Calculated properties

We ran r²SCAN+rVV10 on KBaBiCl6 (P31c) and found that its net magnetic moment is 0.00 μB per atom.